HfZrV4Mo2C6 (Pm); DFT (r2SCAN); mean distance between the vanadium site and the 3 closest atoms: 2.036 Å